Calculated properties

* Si₂₇C₁₈O₄₅H₅₄ model of organosilicate glass (SiCOH) with a methyl-to-silicon ratio of 2:3, reaction Si-CH3 + H2O → Si-OH + CH4 of one molecule with one Si-CH3 bond, precursor complex at one representative site, r(Si–C) = 1.84 Å, first shell of attacked Si: 3 O + 1 C, of leaving C: 3 H + 1 Si, at 109°, 110° and 113° from the C–Si bond: r2SCAN+rVV10 (remark: the glass is a bond-switching model) Bader charge of the attacked Si 3.15 e, Bader charge of the leaving C -0.76 e, Bader charge of the molecule's O -1.26 e, Bader charge of the transferred H 0.63 e
* amorphous hydrogenated silicon carbonitride (a-SiCN:H) containing 39 at.% hydrogen (Si₃₆N₂₂C₂₈H₅₄ model), reaction Si-C + NH3 → Si-NH2 + H-C of one molecule with one Si-C bond, at one 1.85 Å bond picked as typical, with the attacked Si bonded to 1 H, 1 N and 2 C, and the leaving C to 1 H and 3 Si at angles of 106°, 110° and 116° to the bond, in the product: r2SCAN+rVV10 (remark: the glass is a bond-switching model) Bader charge of the attacked Si 2.87 e, Bader charge of the leaving C -1.40 e, Bader charge of the molecule's N -1.63 e, Bader charge of the transferred H -0.05 e
* amorphous SiO2, reaction Si-O + HCl → Si-Cl + H-O of one molecule with one Si-O bond, at one 1.62 Å bond picked as typical, with the attacked Si bonded to 4 O, and the leaving O to 2 Si at an angle of 140° to the bond, in the product: r2SCAN+rVV10 (remark: a learned potential made the glass; the attacked bond doesn't fully break) Bader charge of the attacked Si 3.20 e, Bader charge of the leaving O -1.50 e, Bader charge of the molecule's Cl -0.75 e, Bader charge of the transferred H 0.68 e
* MgSiO₃ in non-crystalline form, reaction Si-O + NH3 → Si-NH2 + H-O of one molecule with one Si-O bond, in the final state of the reaction at Si in 4-fold O coordination, cleaving a typical 1.63 Å bond to O that linked 2 Si at an angle of 125°: r2SCAN+rVV10 (remark: a learned potential made the glass; other bonds change too) Bader charge of the attacked Si 3.20 e, Bader charge of the leaving O -1.48 e, Bader charge of the molecule's N -1.68 e, Bader charge of the transferred H 0.65 e
* organosilicate glass (SiCOH) with CH2 as a quarter of its bridges (modelled as Si32C16O48H32), reaction Si-C + HCl → Si-Cl + H-C of one molecule with one Si-C bond, at one 1.84 Å bond picked as typical, with the attacked Si bonded to 3 O and 1 C, and the leaving C to 2 H and 2 Si at angles of 105°, 106° and 132° to the bond, with the molecule beside it, before it reacts: r2SCAN+rVV10 (remark: the glass is a bond-switching model) Bader charge of the attacked Si 3.15 e, Bader charge of the leaving C -1.48 e, Bader charge of the molecule's Cl -0.34 e, Bader charge of the transferred H 0.34 e
* amorphous silicon oxyfluoride (SiOF) whose F atomic fraction is 7% (represented by Si₃₆F₈O₆₈), reaction Si-F + HBr → Si-Br + HF of one molecule with one Si-F bond, at one 1.59 Å bond picked for a low transition state, with the attacked Si bonded to 1 F and 3 O, and the leaving F to 1 Si, with the molecule beside it, before it reacts: r2SCAN+rVV10 (remark: the glass is a bond-switching model) Bader charge of the attacked Si 3.28 e, Bader charge of the leaving F -0.86 e, Bader charge of the molecule's Br -0.10 e, Bader charge of the transferred H 0.14 e
* amorphous SiO₂ (OH/Si = 1/6, modeled as Si₃₆O₇₅H₆), reaction Si-OH + H2 → Si-H + H2O of one molecule with one Si-OH bond, at one 1.62 Å bond picked as typical, with the attacked Si bonded to 4 O, and the leaving O to 1 H and 1 Si at an angle of 116° to the bond, before the molecule comes: r2SCAN+rVV10 (remark: the glass is a bond-switching model) Bader charge of the attacked Si 3.26 e, Bader charge of the leaving O -1.44 e
* amorphous hydrogenated silicon carbonitride (a-SiCN:H) containing 21 at.% hydrogen (Si₄₆N₃₂C₂₆H₂₈ model), reaction Si-N + NH3 → Si-NH2 + H-N of one molecule with one Si-N bond, at one 1.81 Å bond picked as typical, with the attacked Si bonded to 3 N and 1 C, and the leaving N to 3 Si at angles of 113° and 121° to the bond, before the molecule comes: r2SCAN+rVV10 (remark: the glass is a bond-switching model) Bader charge of the attacked Si 3.02 e, Bader charge of the leaving N -2.28 e